crystal, symmetry, lab value, theory, result
Sc2Co3Si5, "C2/c, #15", -, r²SCAN, density 4.99 g/cm³; energy above competing phases -20 meV/atom; cohesive energy 5.24 eV/atom; states at Fermi level 0.28 per eV per atom
LuCoSi3, "I4mm, #107", -, r²SCAN, density 7.06 g/cm³; energy above competing phases 44 meV/atom; cohesive energy 5.17 eV/atom; states at Fermi level 0.25 per eV per atom
AcAlN2, Cmce, -, r2SCAN+rVV10, density 7.77 g/cm³; energy above competing phases 71 meV/atom; cohesive energy 5.79 eV/atom
hcp Pb, -, "Pb (Fm-3m): cohesive energy 2.04 eV per atom (0 K); Pb (phase not stated): density 11.35 g/cm³ (293 K, compressed)", r²SCAN, density 11.12 g/cm³; energy above competing phases 16 meV/atom; cohesive energy 2.80 eV/atom; states at Fermi level 0.52 per eV per atom